Simulation summary

At the PBEsol level, Ca$_3$Se$_2$Te (P$\bar{3}$m1, no. 164) shows an E$_f$ of -1.90 eV/atom.

At the PET-OMAD-S (machine-learned potential) level, InAlPAs (Pmm2) shows an E$_f$ of -0.33 eV/atom.